First-principles data

| compound | space group | case | theory | E_vac − E_F [eV] |
|---|---|---|---|---|
| (310) intermetallic W4Mo5 surface | I4/mmm | W2Mo termination above 3 Mo | r2SCAN meta-GGA | 3.96 |
| (110) AuCu3-type NpPd3 surface | - | 2 Pd termination above NpPd | r2SCAN meta-GGA | 4.14 |
| Mg2NiIr5B2 | P4/mbm | (110) surface, ending in MgIr2 over B | r2SCAN meta-GGA | 4.83 |
| calcium palladium germanide Ca2PdGe3 | P6/mmm | (11-20) facet, CaGe2 termination above CaPdGe | r2SCAN meta-GGA | 4.07 |
| strontium lanthanum oxide SrLaO | C2/m | (100) facet, Sr termination above Sr and Sr | r²SCAN+rVV10 | 2.76 |
| ruthenium iridium oxide Ru7IrO16 | Immm | (001) facet, Ru2O4 termination above Ru2O4 and RuIrO4 | r2SCAN meta-GGA | 4.41 |
| Sr2Au3InGe4 | P-4m2 | (001) surface, ending in half a plane of Sr over Au | r2SCAN meta-GGA | 2.02 |
| scandium rhodium boride Sc3Rh5B2 | P4/mbm | (110) facet, 2 Sc termination above ScRh2 | r2SCAN meta-GGA | 2.95 |
| (02-21) BaGe7P12 surface | R-3 | P termination above Ge | r2SCAN meta-GGA | 5.03 |
| (001) intermetallic LaCoAl4 surface | Pmma | La termination above 2 Al | r2SCAN meta-GGA | 3.05 |
| (10-10) intermetallic Ti5Ga3 surface | P63/mcm | Ga termination above Ti | r2SCAN meta-GGA | 4.85 |
| (10-11) intermetallic SrPd2Cu3 surface | P6/mmm | half a layer of Cu termination above Pd | r2SCAN meta-GGA | 3.84 |
| vanadium arsenide V4As3 | C2/m | (001) facet, half a layer of V termination above As | r2SCAN meta-GGA | 3.95 |
| (100) intermetallic Mg2ZnIn surface | P4/mmm | ZnIn termination above 2 Mg | r2SCAN meta-GGA | 4.11 |
| barium palladium boride BaPd4B | Pnma | (100) facet, Ba termination above 2 Pd | r2SCAN meta-GGA | 3.14 |
| KU2Se6 | Immm | (013) surface, ending in Se over Se and Se | r²SCAN+rVV10 | 5.19 |